compound	symmetry	case	method	remark	result
orthorhombic Ru2Si	Pnma	Si_{Ru} defect, the 4c Ru site whose nearest neighbor is Si at 2.45 Å	PBEsol + defect scattering theory	not checked against measurements	Tr(Δρ0)/(3c) (c → 0) 50.5 μΩ cm per at.%
amorphous InGaZnO4 of low density (4.75 g/cm³)	-	O atom (bonded to 2 Ga and 1 Zn at 1.83 to 1.94 Å), defect-free, quenched sample 7	HSE06 on r2SCAN geometries	such values missed their lab check; a learned potential made the glass	¹⁷O quadrupole coupling constant (C_Q) 5.86 MHz
amorphous SiO2 with 4.1 OH/nm²	-	reaction C2H3O2* + H2 → AcOH + H* at a full inhibitor layer of acetic acid (bound by AcOH + OH* → C2H3O2* + H2O; 3.4 per nm²), 1.45 nm² cell	HSE06-D3(BJ)//r2SCAN+rVV10	r2SCAN+rVV10 missed its lab check on layers' densities and losses; one patch of a glass that a learned potential made; the slab has a lower form	activation barrier relative to the adsorbed state 1.72 eV; ΔETS (vs. separated reactants) 1.60 eV; adsorbed-product state energy with respect to the isolated reactants 0.54 eV; overall reaction energy, separated reactants to separated products 1.04 eV; E_des of the gaseous product 0.50 eV
GaN (gallium mononitride)	-	F_{N}-V_{Ga} pair, charge +2, spin 3/2, about Cs symmetry, nucleus: N with 3 Ga at 1.93 to 1.94 Å, with the most spin, mean of 3 alike	r2SCAN on HSE06 geometries	a state with opposed spins is lower; the ground state is unsure	¹⁴N quadrupole coupling constant e²qQ/h 4.25 MHz; local spin population from Voronoi analysis 0.850 electrons
hydrolytic cleavage of the silicon–carbon bond in Si(OH)3-CH2SiH3 (a molecular model for SiC or SiCO) by liquid water	-	3 further explicit waters, in pure water, associative path	ωB97M-V/C-PCM//B3LYP-D4	this method missed its lab check; the change with temperature is unreliable	log10(k_Eyring/s⁻¹) per bond at 80 °C in pure water -16.9; log10(k_Eyring/s⁻¹) per bond at 160 °C in pure water -13.1
hexagonal Zr (zirconium)	P6_3/mmc	dissolved Ag	RPBE on r2SCAN geometries	the same calculation in r2SCAN missed its lab check	equilibrium activation energy for diffusion by the interstitial mechanism, relative to its most stable site 2.52 eV
single gas-phase pair of neutral Mg and Br atoms	-	lowest electronic state found	scalar-relativistic r2SCAN	-	ε_HOMO(R = 1.2 Å) -3.39 eV; ε_HOMO(R = 1.3 Å) -3.65 eV; ε_HOMO(R = 1.4 Å) -3.87 eV; ε_HOMO(R = 1.5 Å) -4.03 eV; ε_HOMO(R = 1.6 Å) -4.16 eV; ε_HOMO(R = 1.8 Å) -4.39 eV
anatase TiO2 co-doped with 1 Dy substituting for Ti and 1 interstitial H per 8 formula units	-	lowest arrangement found, stress-free, space group P1, the ideal anatase cell's axes a ≤ b	PBEsol	not checked against measurements; the cell is polar, so this may be a frozen ferroelectric's response; includes local shifts around the defects	ionic polarization P_ion (nominal charges) 5.6 μC/cm²
initially bare (110) surface of rutile SnO2 after exchanging 4.7 oxygen atoms per square nanometer for 2 chlorine atoms apiece	-	reaction O(surface) + 2 HCl(g) → 2 Cl(surface) + H2O(g), 1.29 nm² cell	r2SCAN+rVV10	not checked against measurements; sensitive to the slab's thickness	average reaction energy from zero to this coverage -1.77 eV; incremental reaction energy, averaged from 3.1 per nm² up to this coverage -1.14 eV
MoOF3(ads) → MoF3(ads) + O(ads) on the Mo(110) surface	-	-	harmonic transition-state theory on r2SCAN+rVV10//rev-vdW-DF2	the same calculation in rev-vdW-DF2 missed its lab check on barriers; the saddle has no imaginary mode on a rigid slab; an earlier saddle may be higher	log10 of the forward rate coefficient in s⁻¹ at 200 °C 9.3; log10 of the forward rate coefficient in s⁻¹ at 300 °C 9.9; log10 of the forward rate coefficient in s⁻¹ at 400 °C 10.3; log10 kb (s⁻¹ per site, unit coverages) at 300 °C 5.6
cubic AuAl2 (gold dialuminide)	Fm-3m	Au on Al's site paired with one Al vacancy	PBEsol	the same calculation in r2SCAN missed its lab check on diffusion in compounds	effective formation energy at 300 °C and exact stoichiometry 2.93 eV
tetragonal (P42/nmc) ZrO2 with N on 3.12% of the anion sites and H on 3.12% of the anion sites	-	stress-free, Zr32O60N2H2 cell	r2SCAN+rVV10	-	mean Born effective charge on Zr atoms 5.45 e; mean Born effective charge on O atoms -2.76 e; mean Born effective charge on H atoms -0.96 e; mean Born effective charge on N atoms -3.53 e